First-principles data

the study of doping limits (r2SCAN+rVV10, against HSE06's band edges) run on Ca2CuH5 (space group Ama2) finished: p-type Fermi level limit above E_v = 0.82 eV, n-type Fermi-level pinning position below the conduction band edge = 0.40 eV, minimum of the electron and hole doping limits = 0.40 eV
the study of doping limits (r2SCAN+rVV10, against HSE06's band edges) run on trigonal Sb₃SeBr₇ (space group P3m1, trigonal) finished: p-type Fermi level limit above E_v = 0.78 eV
the study of doping limits (r2SCAN, against HSE06's band edges) run on KGaTe2 (space group I4/mcm) finished: p-type Fermi level limit above E_v = -0.41 eV, n-type Fermi-level pinning position below the conduction band edge = -0.01 eV
the study of doping limits (r2SCAN, against HSE06's band edges) run on cubic Lu₃BiO₆ (space group Ia3̄, cubic) finished: p-type Fermi level limit above E_v = 0.26 eV, n-type Fermi-level pinning position below the conduction band edge = 1.68 eV